First-principles data

When Cd4Pt4SiGe3 (Pm, no. 6) is calculated with OFR2 (remark: doubtful: it includes the strain energy of another functional's geometry), the enthalpy of mixing ΔH_mix from the Pnma end members CdPtSi and CdPtGe is -1.511 meV atom⁻¹.